Formula  Case  Functional  Remark  Result
an O vacancy near the interface of amorphous La2O3 on amorphous HfO2  3.2 Å into the amorphous HfO2 from interface 1, at a site bonded to 4 Hf  HSE06  one site in one model; a metastable level; the glass itself may hold the carrier; the defect moves or rebonds away from this site; not converged with the cell's size; a lower structure may be missing; this method missed its lab check  ε(+2/+1) − E_VBM, a-La2O3 4.52 eV; depth of the (+2/+1) defect level below the conduction band edge of amorphous La2O3 0.20 eV; ε(+2/+1) − E_VBM, a-HfO2 5.20 eV; depth of the (+2/+1) defect level below the conduction band edge of amorphous HfO2 0.35 eV
O vacancy with added NH near the interface of amorphous La2O3 on amorphous SiO2  at a depth of 0.5 Å in amorphous La2O3 from interface 1  r2SCAN  one site in one model; the glass itself may hold the carrier; the passivant doesn't stay bonded at the defect; includes a wider rearrangement of the stack; involves a charge at which the stack's own anions bond to each other; an unsure charge correction; its depth differs with its charge; the same calculation in HSE06 missed its lab check  ε(+5/+3) − E_VBM, a-La2O3 0.86 eV